HSE06 run on beta-gallium sesquioxide, Mo_Ga defect, charge +2, spin 1/2, on the Ga site with 6 O at a mean 2.00 Å, about Cs symmetry, nucleus: Ga with 6 O at 1.91 to 2.11 Å, 3.14 Å from the atom with the most spin, mean of 2 alike (remark: the isotropic part lacks core polarization) finished: ⁶⁹Ga A-tensor eigenvalue of least magnitude = 124 MHz, ⁶⁹Ga A-tensor eigenvalue of intermediate magnitude = 124 MHz, gallium-69 hyperfine parameter along the principal axis of strongest coupling = 135 MHz